Computed values

| formula | space group | theory | calculated Eg [eV] |
|---|---|---|---|
| CuZnAlSe3 | Cm, No. 8 | SG4 | 0.58 |